| formula | symmetry | system | functional | result |
|---|---|---|---|---|
| Na<sub>2</sub>VO<sub>8</sub>P<sub>2</sub>(110) | P2<sub>1</sub>/c | outermost layer O, subsurface O and O | r²SCAN+U | moment within spheres of topmost atoms (V) 0.71 μB |
| 6H-RuBaO<sub>3</sub>(0001) | P6<sub>3</sub>/mmc | outermost layer a half-occupied layer of Ru, subsurface 3 O | r²SCAN | moment within spheres of topmost atoms (Ru) 0.60 μB |
| NbCrS<sub>5</sub>(100) | P2<sub>1</sub>/m | outermost layer S, subsurface S and S | r²SCAN+rVV10 | moment within spheres of topmost atoms (Cr) 2.56 μB |
| Cr3Al4 | I4/mmm | (101) surface, ending in Al over Cr and Al | r²SCAN | moment within spheres of topmost atoms (Cr) 3.49 μB |
| CrSb<sub>2</sub>(110) | Pnnm | outermost layer Sb, subsurface Sb and 2 Cr | r²SCAN | moment within spheres of topmost atoms (Cr) 3.32 μB |
| Mo<sub>2</sub>WO<sub>6</sub>(110) | P4<sub>2</sub>/mnm | outermost layer O, subsurface 2 O | r²SCAN+U | moment within spheres of topmost atoms (Mo) 1.50 μB |
| CuC<sub>2</sub>S<sub>2</sub>O<sub>6</sub>F<sub>6</sub>(001) | P-1 | outermost layer 2 F, subsurface F | r²SCAN+rVV10 | moment within spheres of topmost atoms (Cu) 0.74 μB |
| PbCuCe(10-10) | P6<sub>3</sub>/mmc | outermost layer a half-occupied layer of Ce, subsurface CuPb | r²SCAN | moment within spheres of topmost atoms (Ce) 1.08 μB |
| V<sub>3</sub>Te<sub>4</sub>(110) | C2/m | outermost layer Te, subsurface V and Te | r²SCAN | moment within spheres of topmost atoms (V) 2.10 μB |
| Ba2Mn3As2O2 | I4/mmm | (112) surface, ending in half a plane of Mn over Ba | r²SCAN | moment within spheres of topmost atoms (Mn) 4.01 μB |
| MnMgSe<sub>2</sub>(001) | P-4m2 | outermost layer a half-occupied layer of Mg, subsurface Se | r²SCAN+rVV10 | moment within spheres of topmost atoms (Mn) 4.14 μB |
| Ga<sub>2</sub>Zr<sub>3</sub>(110) | P4/mbm | outermost layer a half-occupied layer of Zr, subsurface Zr | r²SCAN | moment within spheres of topmost atoms (Zr) 0.68 μB |
| HfNbO4(110) | I41md | 2 O termination above HfNb | r²SCAN | moment within spheres of topmost atoms (Nb) 0.33 μB |
| orthorhombic perovskite CrScO<sub>3</sub>(100) | - | outermost layer 2 O, subsurface ScO | r²SCAN+U | moment within spheres of topmost atoms (Cr) 2.27 μB |
| MnSrF<sub>6</sub>(11-20) | R-3m | outermost layer 2 F, subsurface SrMnF<sub>2</sub> | r²SCAN+U | moment within spheres of topmost atoms (Mn) 2.48 μB |
| Mn<sub>3</sub>As(110) | Cmcm | outermost layer Mn, subsurface As | r²SCAN | moment within spheres of topmost atoms (Mn) 4.15 μB |
| Y2FeC4 | Ibam | (010) surface, ending in Y over C | r²SCAN | moment within spheres of topmost atoms (Fe) 0.61 μB |
| CuMg<sub>2</sub>P<sub>2</sub>O<sub>8</sub>(001) | P-1 | outermost layer O, subsurface O and Mg | r²SCAN | moment within spheres of topmost atoms (Cu) 0.69 μB |
| GdTi6Sn4 | R-3m | (01-12) surface, ending in Sn over 2 Ti | r²SCAN | moment within spheres of topmost atoms (Ti) 1.27 μB; moment within spheres of topmost atoms (Gd) 7.10 μB |
| TlEuMo2O8 | P4/nnc | (101) surface, ending in half a plane of Tl over O | r²SCAN | moment within spheres of topmost atoms (Eu) 5.98 μB |
| kagome-staircase V<sub>2</sub>Ni<sub>3</sub>O<sub>8</sub>(110) | - | outermost layer O, subsurface a half-occupied layer of O and NiVO | r²SCAN+U | moment within spheres of topmost atoms (Ni) 1.61 μB |
| MoAlCa<sub>2</sub>O<sub>6</sub>(001) | P2<sub>1</sub>/c | outermost layer a half-occupied layer of Ca<sub>2</sub>O<sub>2</sub>, subsurface 2 O | r²SCAN+U | moment within spheres of topmost atoms (Mo) 0.47 μB |
| ZrCuSiAs-type MnLaAsO(100) | - | outermost layer MnLaAsO, subsurface MnLaAsO | r²SCAN | moment within spheres of topmost atoms (Mn) 3.96 μB |
| K<sub>2</sub>Co(CO<sub>3</sub>)<sub>2</sub>·4H<sub>2</sub>O(100) | P2<sub>1</sub>/c | outermost layer H, subsurface O | r²SCAN+U+rVV10 | moment within spheres of topmost atoms (Co) 2.63 μB |
| Fe<sub>3</sub>Ba<sub>4</sub>Se<sub>10</sub>(001) | P2<sub>1</sub>/c | outermost layer Se, subsurface Ba | r²SCAN+rVV10 | moment within spheres of topmost atoms (Fe) 3.53 μB |
| LiEu2(CN2)Br3 | Fd-3m | (100) surface, ending in half a plane of Br over Br | r²SCAN | moment within spheres of topmost atoms (Eu) 6.76 μB |
| Zn<sub>5</sub>NbTi<sub>6</sub>(010) | Cmmm | outermost layer Ti<sub>2</sub>Zn<sub>2</sub>, subsurface Ti<sub>2</sub>NbZn | r²SCAN | moment within spheres of topmost atoms (Ti) 0.82 μB |
| Cu<sub>2</sub>Na<sub>2</sub>Si<sub>4</sub>O<sub>11</sub>(010) | P-1 | outermost layer Na, subsurface O and Si | r²SCAN | moment within spheres of topmost atoms (Cu) 0.65 μB |
| AlY<sub>5</sub>(100) | P4/mmm | outermost layer a half-occupied layer of Y<sub>2</sub>Al, subsurface 3 Y | r²SCAN | moment within spheres of topmost atoms (Y) 0.03 μB |
| InNiSr<sub>3</sub>O<sub>6</sub>(010) | C2/c | outermost layer 2 Sr, subsurface 2 O | r²SCAN+U | moment within spheres of topmost atoms (Ni) 1.01 μB |
| FeO | C2/c | (11-1) surface, ending in O over 2 Fe | r²SCAN+U | moment within spheres of topmost atoms (Fe) 3.18 μB |
| Pd2MnSn | Fm-3m | (100) surface, ending in half a plane of Pd over MnSn | r²SCAN | moment within spheres of topmost atoms (Mn) 4.25 μB |